Computed values

PBEsol ΔSCF on r2SCAN+rVV10 geometries run on a-SiO2 (4.1 OH/nm²), C atom (in a molecule with no bond to the surface; bonded to 2 H, N and C) of intact adsorbed HNEtMe, at a coverage of 0.69/nm² (remark: not checked against measurements; one small patch, and a learned potential made the glass; the surface is metastable, as it has a lower form; at best metastable, as a reacted form is lower) finished: core-level C 1s binding-energy shift (relative to C bonded to 2 H, N and C in gaseous HNEtMe) = 0.05 eV